Calculated properties

crystal	system	functional	remark	minimum energy thermochemically required for the reaction at 0 K [eV]
reaction C2HCl3(g) + e⁻ → CCl2CCl⁺(g) + H(g) + 2e⁻	parent molecule: trichloroethylene	r²SCAN-D4//ωB97X-D3(BJ)	-	13.23
gas-phase dissociative ionization e⁻ + SnEt4 → SnEt3⁺ + C2H5 + 2 e⁻	-	PBE0-D3(BJ)//ωB97X-D3(BJ)	not checked against measurements	8.72
gas-phase dissociative electron attachment e⁻ + Zr(OMe)4(OH2) → Zr(OMe)3(OH2) + OCH3⁻	-	ωB97M-V//ωB97X-D3(BJ)	not checked against measurements	3.37
gas-phase electron-impact dissociative ionization POCl2 + e⁻ → Cl⁺ + POCl + 2e⁻	-	PBE0-D3(BJ)//ωB97X-D3(BJ)	not checked against measurements	14.84
gas-phase dissociative ionization e⁻ + Re(OMe) → Re + OCH3⁺ (rearranged) + 2 e⁻	-	ωB97M-V//ωB97X-D3(BJ)	not checked against measurements	9.92
gas-phase ion-pair formation e⁻ + Mg(OH)(OtBu) → Mg(OH)⁻ + OtBu⁺ (rearranged) + e⁻	-	B2GP-PLYP-D3(BJ)//ωB97X-D3(BJ)	not checked against measurements	8.93
the gas-phase dissociative electron attachment e⁻ + SiCpF3 → SiF3⁻ + Cp	-	B2GP-PLYP-D3(BJ)//ωB97X-D3(BJ)	not checked against measurements	1.17
gas-phase ion-pair formation e⁻ + CF2=CFCH=CH2 → CH2CHCFCF⁺ (rearranged) + F⁻ + e⁻	parent molecule: 1,1,2-trifluoro-1,3-butadiene	r²SCAN-D4//ωB97X-D3(BJ)	not checked against measurements	9.18
gas-phase dissociative ionization e⁻ + BMe2(OSiMe3) → BMe2⁺ + OSiMe3 + 2 e⁻	-	r²SCAN-D4//ωB97X-D3(BJ)	not checked against measurements	12.18
gas-phase electron-impact dissociative ionization TaF4Cl + e⁻ → F⁺ + TaF3Cl + 2e⁻	-	PBE0-D3(BJ)//ωB97X-D3(BJ)	not checked against measurements	23.20
gas-phase dissociative electron attachment e⁻ + GaH2(NHtBu) → GaH2⁻ + NHtBu	-	PBE0-D3(BJ)//ωB97X-D3(BJ)	not checked against measurements	2.47
gas-phase dissociative ionization e⁻ + 1-C6H12 → CH2CHCH2CH2CH2⁺ (rearranged) + CH3 + 2 e⁻	parent molecule: 1-hexene	PBE0-D3(BJ)//ωB97X-D3(BJ)	-	10.42
the gas-phase dissociative electron attachment e⁻ + WOF2 → WF2⁻ + O	-	ωB97M-V//ωB97X-D3(BJ)	not checked against measurements; a ground state's spin is unsure	6.27
gas-phase ion-pair formation e⁻ + GaH3(NHMe2) → GaH3⁻ + HNMe2⁺ + e⁻	-	PBE0-D3(BJ)//ωB97X-D3(BJ)	not checked against measurements	8.73
dissociative electron attachment to gas-phase SiCl2 yielding Cl⁻ and SiCl	-	ωB97M-V//ωB97X-D3(BJ)	not checked against measurements	0.96
electron-induced dipolar dissociation of gaseous InOBr into O⁻ and InBr⁺	-	r²SCAN-D4//ωB97X-D3(BJ)	not checked against measurements	10.09